First-principles data

optB88-vdW run on HfSeTe (P3m1), ε = +3.6% along [112̄0], all other strain components zero finished: density of states N(E) averaged over approximately E_F ± 0.2 eV = 0.179 states/eV per atom
r2SCAN+SOC run on RuPtO₄ (Cmmm), biaxial ε_∥ = -1.2%, (001) plane finished: density of states N(E) averaged over approximately E_F ± 0.2 eV = 0.555 states/eV per atom, strain-induced change in total energy = 4.189 meV/atom, average in-plane stress (tensile positive) = -5.307 GPa
DFT (r2SCAN) run on LaCdSi (P63/mmc) finished: density of states N(E) averaged over approximately E_F ± 0.2 eV = 0.703 states/eV per atom, VRH shear modulus G = 47.40 GPa, Young's modulus E in the Hill approximation = 116.4 GPa, C11 = 155.3 GPa, C12 = 50.51 GPa, C13 = 40.20 GPa
DFT (r2SCAN) run on ZrTi₂CuN (P4/mmm) finished: density of states N(E) averaged over approximately E_F ± 0.2 eV = 0.712 states/eV per atom
optB88-vdW run on Ti₄C₂SbAs (P6̄m2), using the Sc₄C₂SbAs cell parameters finished: density of states N(E) averaged over approximately E_F ± 0.2 eV = 0.660 states/eV per atom
hybrid DFT (HSE06) run on La₂Ni₂GeSi (P6̄m2) finished: density of states N(E) averaged over approximately E_F ± 0.2 eV = 0.633 states/eV per atom
r2SCAN+D3(BJ)-ATM run on Cu2PS4 (I-42m), +1.2% biaxial strain in the (001) plane finished: density of states N(E) averaged over approximately E_F ± 0.2 eV = 0.927 states/eV per atom, strain-induced change in total energy = 0.294 meV/atom, average in-plane stress (tensile positive) = 0.145 GPa
DFT-LDA run on Pt₃Ag₅ (R3̄m) (remark: doubtful) finished: density of states N(E) averaged over approximately E_F ± 0.2 eV = 0.393 states/eV per atom
AM05 run on TiNiGa (P6̄2m) finished: density of states N(E) averaged over approximately E_F ± 0.2 eV = 0.639 states/eV per atom
optB88-vdW run on Hf₂TaNi (P4/mmm) finished: density of states N(E) averaged over approximately E_F ± 0.2 eV = 0.752 states/eV per atom, average Fermi velocity = 3.169 10⁵ m/s
mBEEF run on CaLa (P4/nmm) finished: density of states N(E) averaged over approximately E_F ± 0.2 eV = 1.201 states/eV per atom
DFT (PBEsol) run on In₄N₂PAs (Pm), applied [010]–[001] shear of +4.5% finished: density of states N(E) averaged over approximately E_F ± 0.2 eV = 0.153 states/eV per atom, strain-induced change in total energy = 3.968 meV/atom, shear stress = 1.266 GPa
r2SCAN+SOC run on LuPt₂Al₃ (P6/mmm) finished: density of states N(E) averaged over approximately E_F ± 0.2 eV = 0.385 states/eV per atom
hybrid DFT (HSE06) run on bcc Li, -2.4% [001] uniaxial strain finished: density of states N(E) averaged over approximately E_F ± 0.2 eV = 0.401 states/eV per atom, average Fermi velocity = 10.10 10⁵ m/s, strain-induced change in total energy = -0.472 meV/atom, uniaxial normal stress (compression negative) = 0.031 GPa
hybrid DFT (HSE06) run on LaCo2BGe (I4mm) finished: density of states N(E) averaged over approximately E_F ± 0.2 eV = 0.372 states/eV per atom
optB88-vdW run on YRhPt (Imma) finished: density of states N(E) averaged over approximately E_F ± 0.2 eV = 0.842 states/eV per atom
rev-vdW-DF2 run on Sn₅C₃ (R3m) finished: density of states N(E) averaged over approximately E_F ± 0.2 eV = 0.208 states/eV per atom
DFT-LDA run on MgPt₂Al (P4/mmm) finished: density of states N(E) averaged over approximately E_F ± 0.2 eV = 0.234 states/eV per atom
optB88-vdW run on HfSe (P6₃/mmc) (remark: doubtful) finished: density of states N(E) averaged over approximately E_F ± 0.2 eV = 0.353 states/eV per atom, average Fermi velocity = 4.201 10⁵ m/s
DFT-LDA run on Sn₂PbSi (R3m) finished: density of states N(E) averaged over approximately E_F ± 0.2 eV = 0.115 states/eV per atom
HSE12s run on Rb₂PdF₅ (P4/mmm), 7.5 GPa finished: density of states N(E) averaged over approximately E_F ± 0.2 eV = 0.052 states/eV per atom
AM05 run on YMn2Zn (R3m) finished: density of states N(E) averaged over approximately E_F ± 0.2 eV = 0.830 states/eV per atom, average Fermi velocity = 2.427 10⁵ m/s, largest local magnetic moment (spin contribution) = 0.067 μB
r2SCAN+SOC run on Ta₄W (R3̄m), -1.5% [112̄0] uniaxial strain finished: density of states N(E) averaged over approximately E_F ± 0.2 eV = 1.039 states/eV per atom, strain-induced change in total energy = 2.319 meV/atom, uniaxial normal stress (compression negative) = -2.977 GPa
hybrid DFT (HSE06) run on Ti₂SSeTe₂ (P3m1), biaxial ε_∥ = -2.4%, (0001) plane finished: density of states N(E) averaged over approximately E_F ± 0.2 eV = 0.315 states/eV per atom
MS-B86bl run on TiP-type ZrP finished: density of states N(E) averaged over approximately E_F ± 0.2 eV = 0.285 states/eV per atom
hybrid DFT (HSE06) run on Zr₂PdSb₃ (P4̄m2) finished: density of states N(E) averaged over approximately E_F ± 0.2 eV = 0.392 states/eV per atom
MVS run on CaPd₂Sn (R3̄m), +3% [11̄00] uniaxial strain finished: density of states N(E) averaged over approximately E_F ± 0.2 eV = 0.482 states/eV per atom, average Fermi velocity = 7.341 10⁵ m/s
hybrid DFT (HSE06) run on NbW3CN3 (P-6m2) finished: density of states N(E) averaged over approximately E_F ± 0.2 eV = 0.262 states/eV per atom
AM05 run on MgNi₂Al (P4/mmm), +0.75% [110] uniaxial strain finished: density of states N(E) averaged over approximately E_F ± 0.2 eV = 0.534 states/eV per atom, average Fermi velocity = 4.960 10⁵ m/s, strain-induced change in total energy = 0.171 meV/atom, uniaxial normal stress (compression negative) = 1.096 GPa
DFT (PBEsol) run on MgY₂N (P6₃/mmc) finished: density of states N(E) averaged over approximately E_F ± 0.2 eV = 1.028 states/eV per atom, VRH shear modulus G = 14.18 GPa, Young's modulus E in the Hill approximation = 39.64 GPa, C11 = 125.0 GPa, C12 = 53.49 GPa, C13 = 28.00 GPa
DFT (PBEsol) run on Y₂CuAl₃ (P3m1) finished: density of states N(E) averaged over approximately E_F ± 0.2 eV = 0.469 states/eV per atom, VRH shear modulus G = 54.23 GPa, Young's modulus E in the Hill approximation = 132.5 GPa, C11 = 160.9 GPa, C12 = 55.93 GPa, C13 = 50.70 GPa
LAK run on Ti₃W₂ (R3̄m) finished: density of states N(E) averaged over approximately E_F ± 0.2 eV = 0.898 states/eV per atom